| Compound | Theory | Density [g/cm³] | Energy above competing phases [meV/atom] | States at Fermi level [per eV per atom] |
|---|---|---|---|---|
| L10 TiGa | LDA | 6.69 | -31 | 0.66 |